Simulation summary

Within HSE06, Nb3Ru (space group Fm-3m) (remark: doubtful: it includes the strain energy of another functional's geometry) is found to have a heat of formation of -0.29 eV atom⁻¹. GaPt2Zr2Sb (space group I-42d, no. 122) was studied in TM (remark: doubtful: it includes the strain energy of another functional's geometry), where its heat of formation equals -0.96 eV atom⁻¹. Within GGA-PBEsol, Mn4ZnS2Te3 (space group R3m, no. 160) is found to have a heat of formation of -0.13 eV atom⁻¹. In2Ba2O5 (space group P4/mmm, no. 123) was studied in AM05, where its heat of formation equals -2.08 eV atom⁻¹. Within r²SCAN, VScO4 (space group Cmcm, no. 63) is found to have a heat of formation of -3.13 eV atom⁻¹. Within HSE06, KLaSSe (space group R3m) is found to have a heat of formation of -2.06 eV atom⁻¹. Within MS0, InLaCa2N (space group P4/mmm, no. 123) is found to have a heat of formation of -0.80 eV atom⁻¹. Ga3In2P4As (space group R3m, no. 160) was studied in GGA-PBEsol, where its heat of formation equals -0.27 eV atom⁻¹.